First-principles data

Cd2YBiO6 (cadmium yttrium bismuth oxide) (No. 146); GGA-PBEsol (remark: without LO-TO splitting); top zone-centre optical mode: 616 cm-1